α-AlF3(11-20), reaction Al* + 3 F* + 2 Ga(NMe2)3(g) → Al vacancy + AlF(NMe2)2(g) + 2 GaF(NMe2)2(g) at a top Al atom (originally bonded to 5 F), 1.39 nm² cell by RPBE//r2SCAN+rVV10 (remark: r2SCAN+rVV10 missed its lab check on which materials etch) → overall reaction energy, normalised to the number of atoms removed 2.52 eV
fivefold-coordinated site on GaF₃(011̄2), reaction Ga* + 3 F* + CF3COOH(g) → Ga vacancy + GaF2(CF3COO)(g) + HF(g) at a top Ga atom (originally bonded to 5 F), in-plane supercell area: 2.01 nm2 by rev-vdW-DF2//r2SCAN+rVV10 (remark: r2SCAN+rVV10 missed its lab check on which materials etch) → overall reaction energy, normalised to the number of atoms removed 3.47 eV
F-terminated m-HfO₂(1̄11) (18.3 F nm⁻²), reaction Hf* + 4 F* + 2 iPrOH(g) → Hf vacancy + HfF2(OiPr)2(g) + 2 HF(g) at a top Hf atom (originally bonded to 6 F; already out on the surface, 6.3 Å from its lattice site), restructured surface, 1.31 nm² supercell by HSE06-D3(BJ)//r2SCAN+rVV10 (remark: r2SCAN+rVV10 missed its lab check on which materials etch; the surface has many rebuilt forms, and lower ones may exist; the surface is metastable, as it has a lower form) → overall reaction energy, normalised to the number of atoms removed 3.09 eV
HfF4(-111), reaction Hf* + 4 F* + 2 C2H6(g) → Hf vacancy + HfF2(C2H5)2(g) + 2 HF(g) at a top Hf atom (originally bonded to 6 F), 1.78 nm² cell by ωB97M-V//r2SCAN+rVV10 (remark: r2SCAN+rVV10 missed its lab check on which materials etch) → overall reaction energy, normalised to the number of atoms removed 7.69 eV